Simulation summary

B3LYP-D4/C-PCM run on the aqueous cleavage of the Si-N bond of SiF3-NHSi(OH)3 (a cluster model of silicon nitride) by HF2⁻, 3 further explicit waters, etchant at 1 mol/L, associative path (remark: this method missed its lab check; ωB97M-V's Si-N barriers are far below those from measured etch rates) finished: G(top) − G(bottom) at 25 °C for the two points that set the ωB97M-V barrier = 21.9 kJ mol⁻¹